DFT results

With rev-vdW-DF2, we obtain for AgCd (Pm-3m) a density of electronic states g(E) within roughly 0.2 eV on either side of the Fermi level of 0.249 states/eV per atom and an average band velocity magnitude at E_F of 15.72 10⁵ m/s.